PBE gives a free-standing 2D crystal of TaRe2S5Se (+1.2% uniaxial strain in its plane, at right angles to a shortest lattice vector) (remark: doubtful) a work function of 4.63 eV.